DFT results

At the r2SCAN level, Ti8CrGa2 [Immm] shows a logarithmic volume derivative of the magnetic moment of 3.60 and a bulk modulus under hydrostatic loading of 103 GPa.

According to r2SCAN+rVV10, RbNaZrS3 [C2/c] has an energy spacing of the two uppermost valence bands of 0.06 eV.